Simulation summary

quartz (SiO2) (P3221, trigonal), V_O-Sn_Si, overall spin moment 0 μB when the defect charge is 0, 1 μB when it is -1
functional: r2SCAN
remark: such values missed their lab check
reorganization energy in charge state 0, from the optimized geometry of charge state -1: 1.61 eV
Huang-Rhys parameter for charge state 0, from the relaxed geometry of charge state -1: 71
effective phonon energy ħΩ in charge state 0, along the 0/-1 configuration coordinate: 19 meV
effective phonon energy ħΩ in charge state -1, along the 0/-1 configuration coordinate: 21 meV
full width at half maximum of the emission band at 0 K for hole capture at charge -1: 0.58 eV

reduced-density amorphous InGaZnO4 (ρ = 5.24 g cm⁻³), O atom (bonded to 2 In and 1 Zn; 3.88 Å from the defect) at interstitial H (charge -1; as a hydroxyl; nearest metals In at 2.6 Å, In at 2.6 Å, Ga at 2.7 Å, Ga at 2.8 Å and In at 2.8 Å)
functional: HSE06 on r2SCAN geometries
remark: such values missed their lab check; a learned potential made the glass; metals trap two of the electrons, and in HSE06 such forms are almost never as stable as charge +1
oxygen-17 quadrupolar coupling C_Q: 4.46 MHz

T-phase (P42/nmc) HfO2 (100) film with 10 layers of metal ions and vacuum on both sides, hkl relative to a 3.6 Å × 3.6 Å × 5.2 Å cell, unpassivated
functional: r2SCAN+rVV10
remark: not checked against measurements; it may have no barrier to the lower form; only metastable; the k-mesh can miss a band edge
energy from the valence band maximum to the vacuum level (average of both surfaces): 6.20 eV
mean of the top- and bottom-surface EAs: 2.33 eV
calculated VBM–CBM gap (counting any surface states): 3.88 eV

gaseous CHFClI, name: chlorofluoroiodomethane
functional: B2GP-PLYP-D3(BJ)//ωB97X-D3(BJ)
IP_vert: 9.93 eV
adiabatic ionization energy: 9.84 eV

hexagonal Ru (P63/mmc, hexagonal), solute Cu on the (0001) surface, Cu incorporated substitutionally in the Ru edge row of the close-packed B ledge (triangular riser), line density 1/(8.1 Å), unreconstructed (01-19) vicinal face, terraces of mean width 10.5 Å bounded alternately by A and B ledges
functional: PBEsol
z − z(unrelaxed step edge): -0.07 angstrom
in-plane offset Δx from the unrelaxed step edge in the step-down direction: -0.08 angstrom
minimum Cu-Ru distance: 2.55 angstrom

AlCl3 on Si(111) whose top Si atoms each carry one F, molecularly adsorbed at 0.87 per nm²
functional: RPA+rSE@PBEsol//r2SCAN+rVV10
remark: not checked against measurements; an idealized termination; counts from the monomer, though the vapour can be largely dimers
E_ads (negative for stable adsorption): -0.54 eV

clean Mo(110), F atom (bonded to N; one of 3 alike) of intact adsorbed NF3, surface coverage 0.89 nm⁻²
functional: r2SCAN+rVV10
remark: at best metastable, as a reacted form is lower
F–N bond length: 1.39 angstrom
height relative to the topmost heavy atom of the surface before adsorption: 3.1 angstrom